Computed values

compound  space group  theory  result
CaZn2(031)  Imma  r2SCAN  surface energy 0.93 J/m²
ZrNbN  P4/nmm  r2SCAN+DMFT at 600 K with no U on the anions  weight of the conductivity under 0.5 eV by DMFT, as a share of the bands' 100 %; daylight transmittance of a 10 nm film by DMFT 34.7 %; solar absorptance of a metal's flat surface by DMFT 39 %; absorption coefficient at 633 nm by DMFT 67.7 per μm; reflectance at 633 nm by DMFT 61 %; paramagnet's gap in DMFT's optics 0.0 eV
MgCdZn2Se4  I-42m  DD-RSH-CAM with spin-orbit coupling  calculated excess of the least direct gap over the band gap by DD-RSH-CAM 0.00 eV
Ba2CdS3  Pnma  r2SCAN+rVV10  shear modulus 26 GPa; Young's modulus 66 GPa